DFT results

zinc tin nitride (ZnSnN2) (P-6m2, no. 187); vdW-DF-cx; formation energy per atom: 0.60 eV/atom
Pd2BaSb2 (P4/mmm, no. 123), +1% biaxial strain in the (001) plane; PBEsol; lowest ω_opt(Γ) (< 0 if imaginary): 46.95 cm^-1
Ir2Ni2SiGe3 (Pm), +3% biaxial strain in the (001) plane, other dimensions held; PBE; theoretical band gap: 0.00 eV
SnHfSr3O7 (I4mm, no. 107); PBEsol; average electron effective mass: 0.43 m_0
HgCd2Mg2Se5 (P3m1, no. 156); PBE (remark: doubtful: the gap is so narrow that the bands may be inverted); directional harmonic mean hole mass ⟨1/m_h*⟩⁻¹: 0.171 m_0
Mn2CrLi2O7 (P-1, no. 2); PBE+U; magnetic moment: 0.67 μB per atom
Cd6Ni16Ge7 (Fm-3m, no. 225); PBE; formation energy per atom: -0.21 eV/atom
Ti2PbCaO6 (Amm2, no. 38); PBE; formation energy per atom: -2.72 eV/atom
SnGe3O8 (Immm), +1.6% uniaxial strain along [010]; PBEsol; unit-cell edge length a: 5.911 angstrom; lattice parameter b: 6.446 angstrom; cell parameter along the c axis: 6.458 angstrom; theoretical density: 6.271 g/cm^3; average nearest-neighbour interatomic distance: 1.905 angstrom; minimum distance from O to its nearest neighbors: 1.884 angstrom
ZrVSe4 (Pc), -3.6% biaxial strain in the (001) plane; PBEsol; density of states within about 0.4 eV of the Fermi energy: 0.367 states/eV per atom; spin polarization P close to the Fermi level: 62.87 %; max. atomic spin moment m_s: 1.099 μ_B; E_strain: 21.66 meV/atom; mean biaxial stress (tension positive): -4.603 GPa
ZnMgO2 (Pm, no. 6), +2% biaxial strain in the (010) plane; PBE; atomic volume: 12.6 Å3/atom
Ga2PAs (P3m1, no. 156), +3% biaxial strain in the (0001) plane, other dimensions held; PBEsol; average nearest-neighbour interatomic distance: 2.421 angstrom; minimum distance from As to its nearest neighbors: 2.471 angstrom; maximum first-shell bond length around arsenic: 2.480 angstrom